Formula	Space group	Case	Method	Remark	Result
Mg2CdZnO4	P-4m2	+2% isotropic strain within the (001) plane	MACE-MPA-0 (machine-learned potential)	-	volume per atom 13 Å^3/atom
SrCdZn2In	Imm2	-	DFT-PBEsol	-	min. optical phonon freq. at Γ (imag. as negative) 55.47 1/cm; λe-ph 0.513; mean free path of electrons at 300 K 7.526 nm
Au2ZnSiTe4	I-4	-	PET-OMAD-S (machine-learned potential)	without LO-TO splitting	highest-frequency Γ mode without LO–TO splitting 323 1/cm
GeSi5C5Sn	P3m1	+1.6% biaxial strain in the (0001) plane	GFN1-xTB (tight binding)	-	volume per atom 13 Å^3/atom
CuSiAsS	R3m	-	DFT-r2SCAN	-	hole effective mass (harmonic mean over directions) 0.381 m0
Li3Cu	Pmm2	-	r2SCAN+D4	-	N(E) within ~0.2 eV of EF 0.368 states/eV per atom; average vF 7.675 10⁵ m/s
B4PAsSb2	Amm2	-	DFT-r2SCAN	-	length of lattice vector a 3.498 Å; cell parameter along the b axis 6.996 Å; cell parameter along the c axis 9.980 Å; theoretical density 5.338 g cm⁻³; mean distance to the closest neighbouring atom 2.088 Å; shortest Sb–X distance (X in the first shell) 2.208 Å
Rh2AuZn3	Cmmm	-	DFT-HSE06	-	ΔEf -0.5 eV/atom